Task: estimate the HSE06 result for YAu₄Ag₂ in I4/mmm, #139.
Answer: average volume per atom 19.5 Å3/atom

Task: estimate the TM result for CTiV in P3m1, #156 (1/1 superlattice).
Answer: average volume per atom 11.7 Å3/atom

Task: estimate the vdW-DF3-opt1 result for Sn₂Ge₂S₂TeSe in Pm, #6.
Answer: average volume per atom 24.6 Å3/atom

Q: What does PBEsol give for Sr₂Mg₄Bi₃Sb in Amm2, #38?
A: The theoretical electronic band gap is 0.00 eV.

Q: What does rVV10 give for PtNiO₄ in C2/m, #12?
A: The lowest optical phonon frequency at Γ (imaginary shown as negative) is 184.8 cm⁻¹.

Q: What does PBEsol give for Ta2V3Fe in R-3m?
A: The DOS within ~0.2 eV of E_F is 0.907 states/eV per atom, the polycrystalline shear modulus in the Voigt-Reuss-Hill approximation is 92.35 GPa, the Young's modulus (Voigt–Reuss–Hill average) is 244.5 GPa, the stiffness matrix element C11 is 341.0 GPa, the stiffness matrix element C12 is 154.0 GPa and the stiffness matrix element C13 is 183.6 GPa.

Task: estimate the r2SCAN result for LiY₂RuO₆ in P2₁/c, #14 (remark: not the ground state; doubtful).
Answer: directional harmonic mean hole mass ⟨1/m_h*⟩⁻¹ 2.279 m_0

Task: estimate the HISS result for Sr₂Mn₂OTe₂F₂ in I4/mmm, #139 (constrained to the Sr₂Mn₂OSe₂F₂ lattice).
Answer: theoretical lowest direct band-gap energy E_dir 3.024 eV and largest on-site spin moment 4.248 Bohr magnetons